We ran DFT-LDA on the B8 AlP (11-20) surface (film thickness 7.2 Å) and found that its density of states within about 0.4 eV of the Fermi energy is 0.242 states/eV per atom.

When Pb8Sn2Se5Te5 in P1, triclinic is calculated with HISS, the calculated largest eigenvalue gap in the neighborhood of the Fermi level is 0.744 eV and the calculated energy separation between the highest filled and lowest empty states is 0.744 eV.

We ran mTASK on the dittmarite-type KH2MnPO5 (100) surface (film thickness 11.3 Å) (remark: not the ground state; doubtful: the result may have an error that comes from the set-up or the analysis) and found that its calculated band gap is 4.5 eV.

We ran DFT (PBEsol) on a neutral vacant Rh site in RhB in P6_3/mmc, hexagonal (supercell size: 32 atoms, chemical potential limit: B-rich) and found that its defect formation energy is 2.3 eV.

We ran RS-DDH on neutral Cl on the Au site in AuOCl in R-3, rhombohedral (simulation box of 36 atoms) and found that its calculated largest eigenvalue gap in the neighborhood of the Fermi level is 2.598 eV and its calculated energy separation between the highest filled and lowest empty states is 2.598 eV.

We ran HSE06 hybrid DFT on ScAlGeSe in I-4m2, tetragonal (remark: doubtful: it includes the strain energy of another functional's geometry) and found that its E_f is -0.7 eV atom⁻¹.

When the SrZn3 (100) surface in Pmmn, orthorhombic (film thickness 4.3 Å) is calculated with DFT (PBEsol), the γ_surf is 0.9 J/m2.

We ran HISS on the PdFeOTe (101) surface in P4/nmm, tetragonal (film thickness 3.5 Å) (remark: doubtful: the cells may differ in a second way, such as a distortion that only some of them made, so their differences needn't come from the stated change) and found that its net magnetic moment μ is 0.9 μ_B/atom.

We ran r2SCAN meta-GGA on a neutral vacant Nb site (site 3 of 5) in Nb14FePt in P4/mmm, tetragonal (32-site supercell, all Δμ = 0 relative to the elemental phases) and found that its defect formation energy is 1.8 eV.

When the Sn2Ge3SeTe4 (100) surface in Imm2, orthorhombic (film thickness 8.4 Å) is calculated with HSE12s, the IP is 4.7 eV.

We ran HSE06 hybrid DFT on tetragonal WO3 in P4/ncc, tetragonal (remark: doubtful: the cell's symmetry or starting geometry may have kept it from a lower structure) and found that its calculated direct band gap is 1.699 eV. In experiments on WO3 (P21/c), the smallest direct gap is 3.5 eV (direct optical gap, photoelectrochemical).

We ran r2SCAN meta-GGA on substitutional In on the Si site (site 1 of 5) in VCo2NiSi5 in P3m1, trigonal (1-in-20 replacement) and found that its energy of substitution is 1.6 eV.